{"compound": "Si2 Ti1", "space_group": "Cmcm", "system": "Mg_Ti defect", "method": "optB86b-vdW on r²SCAN geometries", "remark": "not checked against measurements", "heat of solution of magnesium (references: bulk Mg and bulk Ti) [eV]": 2.84}
{"compound": "diffusion of the pair of substitutional Si and a vacancy on Ti sites along the Σ5 (310)[001] symmetric tilt grain boundary in rock-salt TiN", "method": "r2SCAN", "remark": "not checked against measurements", "E_seg relative to the same defect in bulk TiN (negative = bound) [eV]": -1.24}
{"compound": "h-BN", "system": "C_N-B_N associate, at the measured lattice, charge 0, spin 1/2, about C1 symmetry, nucleus: B with 1 N at 1.38 Å, 1 C at 1.50 Å and 1 B at 1.59 Å, 1.59 Å from the atom with the most spin", "method": "HSE06", "remark": "in a test radical the isotropic part was over 25% off the all-electron value", "principal ¹¹B hyperfine coupling constant of smallest magnitude [MHz]": 4.75, "¹¹B principal hyperfine component A2 (intermediate in magnitude) [MHz]": 10.3, "largest-magnitude principal value of the ¹¹B hyperfine tensor [MHz]": 39.6, "core contribution to A_iso(¹¹B) [MHz]": -11.6}
{"compound": "Al2O3 on Si(001) with an interfacial SiO2 layer", "system": "Si dangling bond (backed by two Si and one O) (charge 0; spin moment 1 μB; 0.6 Å into the Si from the Si/SiO2 interface at the channel's upper face; nearest its centre are Si at 0.0 Å, O at 1.6 Å and Si at 2.3 Å) in a stack", "method": "PBEsol on HSE06 geometries", "remark": "atoms' shifts narrowly missed their lab check; one small model of the interface", "initial-state shift in the 1s binding energy of one oxygen atom caused by the defect centered 3.7 Å away [eV]": 0.02, "defect-induced Si 2p core-level binding energy shift (initial-state approximation, mean of 2 atoms at 3.8 Å from the defect centre) [eV]": 0.01, "defect-induced Si 2p core-level binding energy shift (initial-state approximation, mean of 2 atoms at 3.9 Å from the defect centre) [eV]": 0.00, "initial-state shift in the 1s binding energy of one oxygen atom caused by the defect centered 3.9 Å away [eV]": -0.01, "initial-state shift in the 1s binding energy of one oxygen atom caused by the defect centered 4.1 Å away [eV]": 0.04, "defect-induced O 1s core-level binding energy shift (initial-state approximation, mean of 2 atoms at 4.2 Å from the defect centre) [eV]": 0.01}
{"compound": "the gas-phase ligand exchange SiF4 + SiCl(CH3)3 → SiClF3 + SiF(CH3)3", "method": "CCSD(T)//ωB97X-D3(BJ)", "remark": "not checked against measurements", "activation enthalpy at 298 K relative to the separated reactants on the singlet surface [kJ/mol]": 170.4}
{"compound": "otherwise H-covered 4H-SiC(000-1) with bilayer steps", "system": "reaction SiF4(g) → SiF3* + F* (dissociative adsorption; SiF3 goes to the Si atom and F to the C atom) at an atom of a step's edge and the lower terrace's nearest (bare Si and bare C), 2.62 nm² cell", "method": "HSE06-D3(BJ)//r²SCAN+rVV10", "remark": "not checked against measurements", "adsorption energy of the reactant before it reacts (negative values mean binding) [eV]": -0.37, "product energy referenced to the separated reactants [eV]": -0.86, "reaction energy relative to the separated reactants, product at the best site found [eV]": -3.07}
{"compound": "O vacancy near the amorphous SiO2/β-Ga2O3(010) interface", "system": "3.1 Å into the amorphous SiO2 from interface 1, at a site bonded to 2 Si, Fermi level at the VBM of β-Ga2O3, against O2 molecules", "method": "r2SCAN", "remark": "one site in one model; not checked against measurements", "E_f (q = 0) [eV]": 5.21}
{"compound": "MFM capacitor at V = 0 (film: Pca21 Hf0.5Zr0.5O2 (001), both electrodes: TiN (111) with Ti termination)", "system": "8 cation planes thick, ordered alloy, rock-salt TiN strained to fit the film, abrupt single-domain model, polarization counted from cubic fluorite, with Sc in place of all the outermost cations and 1/2 O removed for each outermost cation at its top interface, polarized away from the top interface, at the interface that the polarization points away from", "method": "r²SCAN+rVV10", "remark": "not checked against measurements; the film became distorted at an interface; the film reconstructed here", "distance between the film's outermost cation plane and the first electrode plane [Å]": 2.81, "buckling of the first electrode layer [Å]": 0.09, "area-normalized Bader charge of the adjacent half-electrode [e/nm²]": 2.84, "average net Bader charge of the outermost O in the film [e]": -1.43, "height of the film's outermost O atom relative to its last cation plane [Å]": 1.71}
{"compound": "excess Hf atom in non-crystalline Pd80Si20", "system": "starting positions at the largest voids, after relaxation, mean over sites", "method": "r2SCAN", "remark": "not checked against measurements; a learned potential made the glass; other atoms move most in some hops", "solution energy at the easiest hop's saddle against bulk Hf [eV]": -0.57}
{"compound": "reaction AlCpCl2* → AlCpCl* + Cl* on Al-terminated NiAl(100)", "method": "harmonic transition-state theory on r²SCAN+rVV10//rev-vdW-DF2", "remark": "the same calculation in rev-vdW-DF2 missed its lab check on barriers; an adsorbate's ring lies on the surface, and has nearly left its metal", "decadic logarithm of the forward rate coefficient in s⁻¹ at 200 °C": 9.1, "decadic logarithm of the forward rate coefficient in s⁻¹ at 300 °C": 9.7, "decadic logarithm of the forward rate coefficient in s⁻¹ at 400 °C": 10.2, "log10(k_rev/s⁻¹) at 300 °C, per site at unit coverages": 7.3}
{"compound": "reaction SiClN(C(CH3)(NCH3))(CH3)* → Me-amd* + SiCl* on Sc/Si-terminated ScSi(010) (axes c < a < b)", "system": "Me-amd: N,N'-dimethylacetamidinate", "method": "harmonic transition-state theory on optB88-vdW//rev-vdW-DF2", "remark": "the same calculation in rev-vdW-DF2 missed its lab check on barriers; a bond is so stretched that an adsorbate may be little more than its pieces; the barrier may be far too high, as the path may not begin at the reactant's lowest pose", "log10(k_rev/s⁻¹) at 300 °C, per site at unit coverages": -2.8}
{"compound": "amorphous Ga-Zn oxide (Ga:Zn = 2:1)", "system": "O atom (neighbours Ga at 1.86 Å (which has 4 O), Zn at 1.98 Å (4 O), Zn at 2.00 Å (5 O)), defect-free, quenched sample 3", "method": "HSE06 ΔSCF on r²SCAN geometries", "remark": "not checked against measurements; a learned potential made the glass", "O 1s chemical shift in binding energy, referenced to the average of all O sites in the defect-free film [eV]": -0.84}
{"compound": "Si nitride Si-N scission by HF (SiF3-N(SiH3)2 cluster, aqueous phase)", "system": "1 M etchant, 4 more waters treated explicitly, associative channel", "method": "ωB97M-V/C-PCM//B3LYP-D4", "remark": "this method missed its lab check", "ΔG(TS4) vs. separated reactants (Si–N cleavage, 25 °C) [kJ/mol]": -6.7, "G(product complex) − G(separated reactants) at 25 °C [kJ/mol]": -25.4}
{"compound": "ordered Hf0.5Zr0.5O2", "space_group": "Pc", "system": "W_Hf defect, polar orthorhombic phase, Hf and Zr in alternate (001) planes, charge -2, spin 1, about C1 symmetry, nucleus: O with 2 Zr at 1.99 to 2.10 Å and 1 W at 2.07 Å, 2.07 Å from the atom with the most spin", "method": "r²SCAN on HSE06 geometries", "remark": "this charge is never the stable one; the sign means little, as η is near 1", "¹⁷O quadrupolar coupling constant CQ [MHz]": -1.87}
{"compound": "Si(111) with a monolayer of H (one on each outermost Si atom)", "system": "etch step (*Si)3Si(CH3) + HCl(g) → (*Si)2SiCl(CH3) + *SiH (HCl breaking the Si-Si back bond), 1.15 nm² slab model", "method": "HSE06-D3(BJ)//r²SCAN+rVV10", "remark": "not checked against measurements", "ΔE_ads prior to reaction (< 0 when bound) [eV]": -0.19, "relative energy of the product (separated reactants = 0) [eV]": 0.27}
{"compound": "α-cristobalite SiO2(101) with 4.9 single silanols per nm²", "system": "band of the Zn-C stretch of CH2 bonded to C and Zn (mixed with the bend of OH bonded to Hf and Si; one mode per cell) at the reacting site after the step Hf-O-H* + ZnEt2 → Hf-O-ZnEt* + C2H6 (earlier: HfCl4 binds at O-H and loses Cl as HCl, then H2O replaces the grafted group's Cl with OH, releasing HCl (three times)), 1.6 nm² cell", "method": "rev-vdW-DF2", "remark": "not checked against measurements; the product may have lower forms; less sure, as it couples to atoms that were held", "infrared intensity I⊥ (per cell, field perpendicular to the surface plane) [km/mol]": 27}